When a pair made of oxygen incorporated on the arsenic sublattice and tellurium incorporated on the arsenic sublattice in cubic GaAs (+1 charge state, S = 1/2, symmetry close to C1) is calculated with DD-PBE0 on HSE06 geometries (remark: this charge is never the stable one), the net spin on all the As atoms is 0.33 electrons, the net spin on all the Ga atoms is 0.58 electrons, the net spin on all the O atoms is 0.08 electrons and the net spin on all the Te atoms is 0.01 electrons. When the transition state of the gas-phase reaction MoH2Cp2 + Si(OH)(CH3)(OSiH3)2 → MoH(OSi(CH3)(OSiH3)2)Cp2 + H2 (singlet path; second reactant: a molecular model of a silanol beside a methyl; surface modeled: a low-k organosilicate) is calculated with ωB97X-D3(BJ), the Mo-H distance (breaking bond) is 2.33 Å, the Mo-H Mayer bond order (breaking bond) is 0.24, the H-O distance (breaking bond) is 1.73 Å, the H-O Mayer bond order (breaking bond) is 0.03, the Mo-O distance (forming bond) is 2.73 Å and the Mo-O Mayer bond order (forming bond) is 0.17. When interstitial sulfur in ZrSi2 in Cmcm (lowest-energy site, S referenced to gas-phase S2) is calculated with RPBE on rescaled r2SCAN geometries (remark: not checked against measurements), the solution energy (without zero-point energy) is 2.77 eV and the solution energy (with zero-point energy from r2SCAN) is 2.79 eV. When sodium incorporated on the gallium sublattice in beta-Ga2O3 in C2/m (Ga site with O coordination number 6 and average bond distance 2.00 Å, supercell moment 1 μB for charge +1, 0 μB for charge 0) is calculated with DD-r2SCAN, the transition level above valence band (+1/0) is 1.73 eV and the transition level below conduction band (+1/0) is 3.81 eV. When tungsten incorporated on the gallium sublattice in zinc-blende GaSb (q = +1, S = 2/2, without phonon–carrier scattering, n_def = 1×10²⁰ cm⁻³) is calculated with r2SCAN + T-matrix and Boltzmann transport (remark: this method missed its lab check on dopants that give free carriers; leaves out scattering by the defect's spin or reorientation), the lattice thermal conductivity at 300 K (with only the defect's mass change) is 21.5 W/(m K). When an ordered monolayer of the phosphonic acid C6H7O3P (R-PO(OH)2 → RPO3* + H2, R = phenyl) on bare (111)-oriented iridium surface (coverage 3.93 molecules nm⁻², 2 per surface cell) is calculated with BEEF-vdW on rev-vdW-DF2 geometries (remark: not checked against measurements; a thicker slab probably binds a little more strongly), the reaction energy per molecule (from the uncoated surface and the gas, negative if favourable) is -0.68 eV. When an O atom (bonded to 3 In; to 4 In without the defect; 2.92 Å from the defect) at interstitial H (charge +1; as a hydroxyl; nearest metals In at 2.8 Å, In at 2.9 Å, In at 2.9 Å, In at 3.0 Å and In at 3.0 Å) in amorphous InGaZnO_x (In/Ga/Zn molar ratio 10/1/1) is calculated with LAK on r2SCAN geometries (remark: such values missed their lab check; a learned potential made the glass; includes a lasting rearrangement of the glass), the quadrupole coupling C_Q of ¹⁷O is 4.95 MHz. We ran r2SCAN ΔSCF on r2SCAN+rVV10 geometries on a surface Hf atom (bonded to 6 O, and to N of the adsorbate; 1.9 Å below the adsorbate-free surface's top heavy atom) beside the adsorbed product of the step O-H* + SiH2(NEt2)2 → O-SiH2(NEt2)* + HNEt2 on hydroxylated monoclinic (-111) HfO2 with surface densities of 2.3 × 10¹⁴ cm⁻² terminal OH, 2.3 × 10¹⁴ cm⁻² bridging OH and 2.3 × 10¹⁴ cm⁻² H2O (areal coverage of 0.76 per square nanometer) (remark: its lab check passed, but had no case like this; the product may have lower forms; less sure for a transition metal in a compound) and found that its core-level Hf 4f7/2 binding-energy shift (relative to the substrate's own line) is 0.35 eV, its initial-state part of the Hf 4f7/2 shift (relative to the substrate's own line) is 0.33 eV and its final-state (screening) part of the Hf 4f7/2 shift (relative to the substrate's own line) is 0.02 eV. When an O atom (bonded to 2 In and 2 Zn; 3.21 Å from the defect) at interstitial H (charge +1; as a hydroxyl; nearest metals In at 2.6 Å, In at 2.7 Å, In at 2.7 Å, Zn at 2.8 Å and In at 2.9 Å) in amorphous In-Zn oxide (In:Zn = 2:1) is calculated with r²SCAN (remark: such values missed their lab check; a learned potential made the glass; includes a lasting rearrangement of the glass), the quadrupole coupling C_Q of ¹⁷O is 4.24 MHz and the field-gradient asymmetry η is 0.78. We ran ωB97M-V/SMD//B3LYP-D4 on the third transition state in the aqueous cleavage of the Mo-O bond of MoO2(OH)-OMoO2OH (a cluster model of MoO3) by two HF (3 further explicit waters, etchant at 1 mol/L, its parts already together, a path on which the metal first binds the new group; at this point: Mo-O breaks) and found that its intrinsic atomic orbital charge on the central Mo is 2.00 e and its intrinsic atomic orbital charge on the leaving O is -0.61 e. When a Si atom (bonded to 1 H at 1.49 Å and 3 Si at 2.29 to 2.34 Å; bonded to the added H; 0.9 Å into the Si from the interface) at interstitial H (charge -1; 1.0 Å into the Si from the interface) in a stack of Si4O5N2 on Si(001) is calculated with HSE06 ΔSCF (remark: atoms' shifts narrowly missed their lab check; one small model of the interface; a bond of the stack has broken; the frozen core made Si's shifts 12% too large in test molecules), the core-level Si 2p binding-energy shift (relative to the same atom without the defect) is -0.58 eV. We ran GGA-PBEsol on Sc/Mo co-substituted Pca2₁ HfO2 (Sc on 6.25% of cation sites, Mo on 3.12% of cation sites) (stress-free cell, one SQS of composition Hf29Sc2MoO64, uniform +P to -P reversal, polar ↔ spacer layers) (remark: the same calculation in r2SCAN+rVV10 missed its lab check; another path to the same state is lower; real films switch at far lower fields) and found that its intrinsic coercive field from the path's steepest slope (forward) is 15.0 MV/cm and its intrinsic coercive field from the path's steepest slope (backward) is 14.2 MV/cm. We ran transition-state theory on r2SCAN+rVV10 on Pd/anatase TiO2(101) (single adatom, bare surface) (remark: this method missed its lab check on barriers) and found that its rate per path of hopping in the second easiest direction (25 °C) is 440000 s⁻¹, its rate per path of hopping in the second easiest direction (100 °C) is 1.3e+07 s⁻¹, its rate per path of hopping in the second easiest direction (250 °C) is 6.2e+08 s⁻¹ and its rate per path of hopping in the second easiest direction (400 °C) is 5.3e+09 s⁻¹. When the etch step (*Ge)(*Si)GeCl2 + Cl(g) → (*Ge)GeCl3 + *Si• (Cl• breaking the Ge-Si back bond, from the Ge side; once the site has reacted with 1 Cl2) on Cl-terminated Si0.5Ge0.5(100)-(2×1) surface with one Cl per dimer atom (at a site where one Ge atom starts bonded to Cl at 2.18, Cl at 2.27, Si at 2.44, Ge at 2.53 Å, 1.22 nm² cell) is calculated with r2SCAN+rVV10 (remark: includes the strain of a crowded layer; one random arrangement of the alloy; the path was followed in a higher electronic state), the length of the new Ge-Cl bond in the product is 2.17 Å. We ran PBE0-D4//rev-vdW-DF2 on gaseous Ag2(thd)2(PEt3)2 in the saturated vapor over solid Ag2(thd)2(PEt3)2 (crystal of discrete molecules packed in P-1, 2 f.u. in the primitive cell) (remark: the same calculation in rev-vdW-DF2 missed its lab check on differences between like compounds; melting and decomposition are ignored; this method overstates metal-organics' vapor pressures, on average over tenfold; a very soft mode may overstate the entropy and pressure) and found that its mole fraction (at the temperature where the vapor pressure is 1 Torr) is 0.0022. We ran r2SCAN+rVV10 on a gain peak (mostly the umbrella of CH3 bonded to Ga) in the infrared difference spectrum (after less before, reacting groups only, field normal to the surface, 20 cm-1 line width) of the step Ga(CH3)3(g) → Ga(CH3)2* + CH3* (at two bonded surface atoms (bare Si and bare Si)) on H/Si(110) (H-capped everywhere but the reacting site) (cell area 1.3 nm²) (remark: not checked against measurements; the product may have lower forms) and found that its infrared intensity gained (per cell, as that of one line of the same height) is 2.1 km/mol. When a pair made of chlorine incorporated on the oxygen sublattice and zinc incorporated on the copper sublattice in cuprite (Cu2O) (charge 0, atom: Cl with 5 Cu at 2.18 to 2.71 Å, part of the defect) is calculated with r2SCAN ΔSCF (remark: such values missed their lab check, which had only other elements), the core-level Cl 2p binding-energy shift (relative to Cl on O's site at charge +1) is -3.26 eV, the initial-state part of the Cl 2p shift (relative to Cl on O's site at charge +1) is -3.12 eV and the final-state (screening) part of the Cl 2p shift (relative to Cl on O's site at charge +1) is -0.14 eV. We ran r²SCAN on a silicon dangling bond back-bonded to three silicon atoms near the interface of HfSiO4 with Si(001) (0.5 Å into the Si from interface 2, the lower (001) face of Si against HfSiO4, total charge 0, reaction: Si• + H2O → Si-OH + H) (remark: one path at one site in one model; the released atom ends up bonded, not free; an end point may not be fully relaxed; more than one step, with one saddle converged; the path dips below its start; the path dips below its end; only H's modes are counted; not checked against measurements) and found that its zero-point correction to the forward barrier (with hydrogen) is -0.266 eV, its zero-point correction to the forward barrier (with deuterium) is -0.188 eV, its zero-point correction to the reverse barrier (with hydrogen) is -0.147 eV, its zero-point correction to the reverse barrier (with deuterium) is -0.104 eV, its zero-point correction to the reaction energy (with hydrogen) is -0.119 eV and its zero-point correction to the reaction energy (with deuterium) is -0.084 eV. We ran LDA on PBEsol geometries on Sn randomly substituted for Al in Al2Cu in I4/mcm (Al-site fraction 18%, overall site fraction 11.9/100) and found that its density of states at the Fermi level is 0.28 states/(eV atom). When the band of the C-C stretch of CH bonded to two C and Ru (the higher in wavenumber of 2 such; 2 modes per cell) at the reacting site after the step RuCp2 → Ru(C5H5)* + C5H5* on Cu(111) with no preadsorbed species (cell area 0.9 nm²) is calculated with rev-vdW-DF2 (remark: the product may have lower forms), the mean length of the stretching bonds is 1.437 Å. When Ru at the coincidence interface between Ir(111) and bcc Ta(110) (most open Ir lattice site, one substitutional solute per 0.77 nm² of interface, 6:5 surface-cell coincidence, 19.5° rotation between lattices, Ta strain 0.8% / -1.3%) is calculated with r²SCAN (remark: not checked against measurements; an idealized interface, with no sites tried inside the Ta), the segregation energy from a substitutional site in bulk Ir (negative if bound) is 0.27 eV. We ran harmonic transition-state theory on rev-vdW-DF2 on the reaction Rh(C2H4)2(Cp)* → Rh(C2H4)(Cp)* + C2H4* on Rh(211) precovered with 1.7 (Cp) per nm² (surface cell area 1.78 nm²) (remark: this method missed its lab check on clean surfaces' barriers; the layer rearranges into a higher form than its reference, and a lower one may exist; the search may have missed a lower arrangement of the layer; may be too fast, as any rise to the separated fragments isn't counted) and found that its log10 of the reaction probability per collision from the gas (300 °C, if the layer doesn't block it) is 0.0. When breakdown of CH3OH* into CH3* and OH* on an Mo(321) surface carrying a preadsorbed Br layer of 6.3 atoms per nm² (surface cell area 1.11 nm²) is calculated with r2SCAN+rVV10//rev-vdW-DF2 (remark: not checked against measurements), the reaction energy (each species adsorbed separately) is -1.64 eV. When the reaction SiHCl3* → SiCl3* + H* on Si-terminated PtSi(011) (axes b < a < c) precovered with 3.8 CH2CHCH2 per nm² (surface cell area 1.58 nm²) is calculated with rev-vdW-DF2 (remark: the barrier may be too high, as the path starts above the reactants' lowest state), the Si-H distance in the transition state (breaking bond) is 1.65 Å, the magnitude of the transition state's imaginary frequency (rigid slab) is 115 cm-1, the net Bader charge on the adsorbate in the transition state is -0.35 e and the zero-point correction to the forward barrier is -0.11 eV.